HISS predicts that V_O defect in the interface region of Al2O3 on Al0.25Ga0.75N(0001) (2.7 Å into the amorphous Al2O3 from interface 1, the Ga face, (0001), of Al0.25Ga0.75N against Al2O3, total charge +2, reaction: H in the O vacancy + H on a nearby anion → the vacancy + H2) (remark: one path at one site in one model; the products have a lower arrangement; not checked against measurements) has a reverse reaction barrier of 0.59 eV and a reaction energy of 0.60 eV.
harmonic transition-state theory on r2SCAN+rVV10//rev-vdW-DF2 predicts that the reaction Al(N(CH3)2)2(iPr-amd)* → Al(N(CH3)2)2* + iPr-amd* on Al-terminated Ni2Al3(10-11) (iPr-amd: N,N'-diisopropylacetamidinate) (remark: the same calculation in rev-vdW-DF2 missed its lab check on barriers) has a base-10 logarithm of the forward reaction rate constant in s⁻¹ at 200 °C of -2.7, a base-10 logarithm of the forward reaction rate constant in s⁻¹ at 300 °C of 0.0, a base-10 logarithm of the forward reaction rate constant in s⁻¹ at 400 °C of 1.9, a common logarithm of the rate constant of the back reaction in s⁻¹ per site, at 300 °C and unit coverages of -7.5 and a base-10 logarithm of the reactive sticking coefficient at 300 °C of -0.1.
r2SCAN meta-GGA gives an interstitial Fe atom in α-Al2O3 (neutral, 2 unpaired electrons) an iron–aluminum distance for the 2 closest aluminum neighbors of 2.13 angstrom, a Fe–Al stretching force constant for the 2 nearest Al neighbors of 12.3 eV/Å², an iron–oxygen distance for the 6 closest oxygen neighbors of 2.13 angstrom and a Fe–O stretching force constant for the 6 nearest O neighbors of 5.7 eV/Å².
optB88-vdW//rev-vdW-DF2 gives *SiClF3 → *SiClF2 + *F on the Co/Si-terminated CoSi2(110) facet (remark: the same calculation in rev-vdW-DF2 missed its lab check; DFT didn't follow the whole path) an activation energy from the adsorbed reactant of 0.92 eV and a TS energy vs. gas-phase reactant of 0.55 eV.
RPBE//rev-vdW-DF2 gives the reaction AlH(CH3)2* → AlH(CH3)* + CH3* on Al-terminated RuAl(100) precovered with 2.5 acac per nm² (1.61 nm² cell, acac: acetylacetonate) (remark: the layer rearranges into a higher form than its reference, and a lower one may exist; the clean surface's cell may differ in width) a ΔEa,app (covered − clean), with gas-phase reference states of 1.19 eV.
r2SCAN+rVV10 predicts that a B atom (bonded to 4 H, and to 3 Ru of the surface) of intact adsorbed BH3 on ruthenium (0001) bearing a complete H adlayer in the fcc positions (coverage 0.99 per nm²) (remark: a bond of the surface opens) has a shortest B–H bond length of 1.22 angstrom, a longest B–H bond length of 1.32 angstrom, a bond length between adsorbate B and surface Ru of 2.29 angstrom and a vertical distance above the highest heavy atom of the adsorbate-free surface of 1.8 angstrom.
r2SCAN+rVV10 predicts that a shorted capacitor of polar (Pca21) Hf0.5Zr0.5O2 (001) between Ti-ended TiN(111) electrodes (8 cation planes thick, ordered alloy, rock-salt TiN strained to fit the film, abrupt single-domain model, polarization counted from cubic fluorite, with 1/2 O removed and 1/2 N added for each outermost cation at its top interface, polarized away from the top interface) (remark: the same calculation in HSE06 missed its lab check; the film became distorted at an interface) has an electron Schottky barrier height with polarization pointing away from the interface of 1.12 eV, an EC − EF at the interface that the polarisation points towards of 0.41 eV, a hole injection barrier at the electrode from which the polarization points away of 3.45 eV and a φBp at the interface where P points from the film into the electrode of 4.16 eV.
HISS gives an N-vacancy defect near the interface of pseudomorphically strained Al0.5Ga0.5N on GaN(0001) (1.6 Å into the GaN from interface 1, the Ga face, (0001), of GaN against Al0.5Ga0.5N, total charge +2, reaction: H in the N vacancy → the vacancy + H on a nearby anion) (remark: one path at one site in one model; not checked against measurements) an activation barrier in the forward direction of 2.61 eV, a reverse reaction barrier of 1.09 eV and a reaction energy of 1.52 eV.
r2SCAN meta-GGA predicts that an O atom (bonded to 3 In and 1 Ga; 3.51 Å from the defect) at interstitial H (charge -1; as H on metal; nearest metals Ga at 1.6 Å, In at 2.3 Å, In at 2.9 Å, In at 3.5 Å and In at 3.6 Å) in amorphous In-Ga oxide (In:Ga = 2:1) (remark: such values missed their lab check; a learned potential made the glass; usually not the lowest form at this charge; includes a lasting rearrangement of the glass; the sign means little, as η is near 1) has a nuclear quadrupole coupling constant C_Q of ¹⁷O of -2.63 MHz and a η (EFG) of 0.91.
r2SCAN + a Boltzmann size-effect model gives MoB-type WB ((110) top surface, current along [1-10], single crystal with fully diffuse surfaces) (remark: not checked against measurements; its bulk resistivity comes from a calculation that missed its lab check) a line resistivity at 295 K (5 nm CD, aspect ratio 1) of 27.0 uOhm cm, a line resistivity at 295 K (10 nm CD, aspect ratio 1) of 20.1 uOhm cm and a line resistivity at 295 K (20 nm CD, aspect ratio 1) of 16.5 uOhm cm.
r2SCAN meta-GGA predicts that a Zn atom (neighbours O at 1.85, 1.85 and 1.95 Å; nearest metal Zn at 2.96 Å; 2.29 Å from the defect) at an O vacancy (charge +2; the missing O was bonded to 2 Ga and 1 Zn; nearest metals Ga at 2.3 Å, Zn at 2.3 Å, Ga at 2.4 Å, Ga at 3.1 Å and Ga at 3.4 Å) in amorphous oxide of Ga and Zn in the atomic ratio 2:1 (remark: such values missed their lab check; a learned potential made the glass) has a ⁶⁷Zn NQCC (C_Q) of 57.8 MHz and a η (EFG) of 0.36.
r2SCAN molecular dynamics predicts that a primary knock-on antimony atom in Sb2Te3 (tetradymite structure, bonded to 6 Te, 140-atom cell at 0 K, at r2SCAN+rVV10's lattice, kicked along [-1 0.13 0.87 0.07], 18° from pointing at a bonded neighbour, on a line that passes 0.9 Å from the Te atom 2.8 Å ahead, one trajectory after a recoil of 32.6 eV) has a PKA displacement magnitude Δr(t = 76.83 fs) of 2.77 angstrom, a PKA displacement magnitude Δr(t = 114.05 fs) of 3.22 angstrom, a PKA displacement magnitude Δr(t = 171.54 fs) of 3.28 angstrom, a PKA displacement magnitude Δr(t = 257.06 fs) of 3.61 angstrom, a PKA displacement magnitude Δr(t = 384.06 fs) of 4.00 angstrom and a PKA displacement magnitude Δr(t = 579.06 fs) of 3.27 angstrom.